First-principles data

crystal	space group	method	shear modulus μ [GPa]	modulus of elasticity [GPa]	Poisson's ratio	ρ_calc [g cm⁻³]	bulk modulus −V(∂P/∂V) [GPa]	universal elastic anisotropy index	experiment
Mg2IrGe	#194	DFT-r2SCAN	64.8	163	0.26	7.54	105	0.27	-
Mg2Pd3Ag	#65	DFT-r2SCAN	41.8	112	0.34	8.36	118	2.6	-
normal spinel MnGa2O4	-	r²SCAN+U	69.5	185	0.33	5.68	185	0.75	-
CoRu3	#194	DFT-r2SCAN	155	395	0.27	11.8	289	0.11	-
orthorhombic Ba(H2PO4)2	-	DFT-r2SCAN	17.9	46.5	0.30	3.20	33.7	0.88	density = 3.21 g/cm³ (orthorhombic, single crystal)
MgRhP	P-62m	DFT-r2SCAN	69.7	181	0.30	6.02	150	0.34	-
Ti2Se3	#167	DFT-r2SCAN	46.2	117	0.27	5.27	83.5	0.38	-
C13H10BrNO2	#2	r²SCAN+rVV10	5.3	13.9	0.31	1.75	11.8	2.2	-
YAg2Al2	#139	DFT-r2SCAN	30.8	82.7	0.34	5.97	87.2	0.42	-
AgCrTiS4	#8	DFT-r2SCAN	21.5	57.7	0.34	4.21	57.4	4.9	-
FeH2C8O8F12	#2	r²SCAN+U+rVV10	4.9	12.9	0.32	2.31	11.5	7.2	-
Ag6ZnSb	P4/mmm	DFT-r2SCAN	17.8	50.1	0.41	9.65	92.9	4.0	-